In experiments on SnSe (Pnma), the formation enthalpy is -21.5 kcal/mol (298 K). α-SnSe (space group Pnma) was studied in PET-OMat (a learned potential that was trained on PBE), at its own relaxed structure and not DFT's, where its formation energy equals -0.4 eV per atom.

PrScO3 (space group Pnma) was studied in r²SCAN, where its formation energy equals -3.8 eV per atom.

Experimentally, EuF3 (Pnma) has a formation enthalpy of -1584.1 kJ/mol (orthorhombic, 298.15 K). Within revPBE+D3, orthorhombic EuF3 is found to have a formation energy of -3.6 eV per atom.

BaMn2P2 (space group No. 139) was studied in LDA, where its formation energy equals -0.8 eV per atom.

Within r2SCAN+D4, KInSe2 (space group No. 15) is found to have a formation energy of -1.1 eV per atom.

Within RPBE, LiNiPO4 (space group Pnma) is found to have a formation energy of -1.7 eV per atom.

empressite (AgTe) was studied in BLYP (remark: it relaxed far from the starting structure), where its formation energy equals -0.1 eV per atom.

Within AM05, Li2Pd3B (space group No. 212) is found to have a formation energy of -0.4 eV per atom.

When RbI (Fm-3m) is measured, the formation enthalpy is -1.7 eV/atom (298 K). B1 RbI was studied in vdW-DF2, where its formation energy equals -1.6 eV per atom.

lacunar spinel AlV4S8 (space group No. 216) was studied in HSEsol, where its formation energy equals -1.3 eV per atom.

Ba3V2O8 (space group No. 166) was studied in revPBE, where its formation energy equals -2.8 eV per atom.

In experiments on CdCl2 (R-3m), the formation enthalpy is -391 kJ/mol, or -1.351 eV/atom (298 K). Within rev-vdW-DF2, CdCl2 (space group No. 166) is found to have a formation energy of -1.2 eV per atom.